gas-phase dissociation AlMe(iPr)⁻ → Al(iPr) + CH3⁻ by ωB97M-V//ωB97X-D3(BJ) (remark: not checked against measurements) => ΔE_diss(0 K) 2.77 eV
gas-phase reaction ZrCl2Br⁻ → ZrClBr + Cl⁻ by ωB97M-V//ωB97X-D3(BJ) (remark: not checked against measurements; a ground state's spin is unsure; spin-contaminated) => ΔE_diss(0 K) 3.13 eV
breakup of the free Ir(CO)(NO)⁻ ion into separated Ir(CO) and NO⁻ fragments by ωB97M-V//ωB97X-D3(BJ) (remark: not checked against measurements; unsure, as CCSD(T) disagrees; the double hybrid and the other functionals disagree; spin-contaminated) => ΔE_diss(0 K) 3.46 eV
the gas-phase dissociation TaOBr2⁻ → TaOBr + Br⁻ by ωB97M-V//ωB97X-D3(BJ) (remark: not checked against measurements; a ground state's spin is unsure) => ΔE_diss(0 K) 3.29 eV
gas-phase dissociation InMe(OSiH3)⁻ → In(OSiH3)⁻ + CH3 by ωB97M-V//ωB97X-D3(BJ) (remark: not checked against measurements) => ΔE_diss(0 K) 2.29 eV
reaction SiClBrI2⁺(g, rearranged) → SiBrI2(g) + Cl⁺(g) by ωB97M-V//ωB97X-D3(BJ) (remark: not checked against measurements) => ΔE_diss(0 K) 8.02 eV
the gas-phase dissociation HfCl(OMe)2⁺ → HfCl(OMe) + OCH3⁺ (rearranged) by ωB97M-V//ωB97X-D3(BJ) (remark: not checked against measurements; the spin-orbit correction may lower a closed shell slightly too much) => ΔE_diss(0 K) 5.57 eV
gas-phase dissociation Ta(iPr)Cl4⁺ → Ta(iPr)Cl3 + Cl⁺ by ωB97M-V//ωB97X-D3(BJ) (remark: not checked against measurements) => ΔE_diss(0 K) 8.31 eV
the gas-phase dissociation IrClBr3⁻ → IrBr3⁻ + Cl by ωB97M-V//ωB97X-D3(BJ) (remark: not checked against measurements; a ground state's spin is unsure) => ΔE_diss(0 K) 3.29 eV
gas-phase dissociation MoOCl(OiPr)⁺ → MoCl(OiPr)⁺ + O by ωB97M-V//ωB97X-D3(BJ) (remark: not checked against measurements) => ΔE_diss(0 K) 5.79 eV
gas-phase dissociation n-C4F9⁺ → n-C3F7 + CF2⁺, parent molecule: nonafluorobutyl radical by ωB97M-V//ωB97X-D3(BJ) (remark: not checked against measurements) => ΔE_diss(0 K) 4.70 eV
gas-phase dissociation C5F12⁺ → n-C4F9⁺ + CF3, parent molecule: perfluoropentane by ωB97M-V//ωB97X-D3(BJ) (remark: not checked against measurements) => ΔE_diss(0 K) 0.96 eV
gas-phase dissociation MoCp⁺ → Mo + Cp⁺ by ωB97M-V//ωB97X-D3(BJ) (remark: not checked against measurements) => ΔE_diss(0 K) 4.94 eV
gas-phase fragmentation of the GeOCl2⁻ anion to GeCl2⁻ and atomic oxygen by ωB97M-V//ωB97X-D3(BJ) (remark: not checked against measurements) => ΔE_diss(0 K) 4.33 eV
gas-phase fragmentation of the S2F2⁻ anion to SSF⁻ and atomic fluorine, parent molecule: disulfur difluoride by ωB97M-V//ωB97X-D3(BJ) (remark: not checked against measurements) => ΔE_diss(0 K) 2.45 eV
the gas-phase dissociation SiHFBr2⁺ → SiHFBr⁺ + Br by ωB97M-V//ωB97X-D3(BJ) (remark: not checked against measurements) => ΔE_diss(0 K) 1.29 eV
CCl2Br⁺ + H dissociation pathway of isolated CHCl2Br⁺ by ωB97M-V//ωB97X-D3(BJ) (remark: not checked against measurements) => ΔE_diss(0 K) 1.34 eV
gas-phase dissociation MoCp(NH2)2⁻ → Mo(NH2)2⁻ + Cp by ωB97M-V//ωB97X-D3(BJ) (remark: not checked against measurements; a ground state's spin is unsure) => ΔE_diss(0 K) 3.38 eV
splitting of TiF(NH3)⁺ in vacuum into neutral TiF and the NH3 cation by ωB97M-V//ωB97X-D3(BJ) (remark: not checked against measurements) => ΔE_diss(0 K) 5.37 eV
OsH⁺ → H⁺ + Os (gas phase) by ωB97M-V//ωB97X-D3(BJ) (remark: not checked against measurements) => ΔE_diss(0 K) 7.70 eV
splitting of Pt(PF3)2⁺ in vacuum into neutral Pt(PF3) and the PF3 cation by ωB97M-V//ωB97X-D3(BJ) (remark: not checked against measurements) => ΔE_diss(0 K) 4.82 eV
NCO elimination from gaseous AlCl2(NCO)⁺ yielding AlCl2⁺ by ωB97M-V//ωB97X-D3(BJ) (remark: not checked against measurements) => ΔE_diss(0 K) 1.95 eV
the gas-phase dissociation (CF3)2CO⁻ → CF3C(O)CF2 + F⁻, parent molecule: hexafluoroacetone by ωB97M-V//ωB97X-D3(BJ) (remark: not checked against measurements) => ΔE_diss(0 K) 2.80 eV
splitting of AlCl3(NH3)⁺ in vacuum into neutral AlCl3 and the NH3 cation by ωB97M-V//ωB97X-D3(BJ) (remark: not checked against measurements) => ΔE_diss(0 K) 1.39 eV
gas-phase dissociation MoCpCl(CO)2⁺ → MoCl(CO)2⁺ + Cp by ωB97M-V//ωB97X-D3(BJ) (remark: not checked against measurements; a ground state's spin is unsure) => ΔE_diss(0 K) 4.75 eV
the gas-phase dissociation RhO(OH)⁺ → RhO⁺ + OH by ωB97M-V//ωB97X-D3(BJ) (remark: not checked against measurements) => ΔE_diss(0 K) 2.21 eV
the gas-phase dissociation GaHF2⁻ → GaF2 + H⁻ by ωB97M-V//ωB97X-D3(BJ) (remark: not checked against measurements) => ΔE_diss(0 K) 3.59 eV
gas-phase dissociation Mo(NtBu)2Cl2⁺ → Mo(NtBu)2Cl + Cl⁺ by ωB97M-V//ωB97X-D3(BJ) (remark: not checked against measurements) => ΔE_diss(0 K) 8.87 eV
NbF2Cl2⁺ → F⁺ + NbFCl2 in the gas phase by ωB97M-V//ωB97X-D3(BJ) (remark: not checked against measurements) => ΔE_diss(0 K) 14.81 eV
the gas-phase dissociation NiF(OH)⁻ → NiF⁻ + OH by ωB97M-V//ωB97X-D3(BJ) (remark: not checked against measurements; a ground state's spin is unsure; an electronic state is unsure) => ΔE_diss(0 K) 4.49 eV
gas-phase reaction SnCl2I2⁻ → SnCl2I + I⁻ by ωB97M-V//ωB97X-D3(BJ) (remark: not checked against measurements) => ΔE_diss(0 K) 2.06 eV
NbCl3(NCO)⁺ + Cl dissociation pathway of isolated NbCl4(NCO)⁺ by ωB97M-V//ωB97X-D3(BJ) (remark: not checked against measurements) => ΔE_diss(0 K) 0.47 eV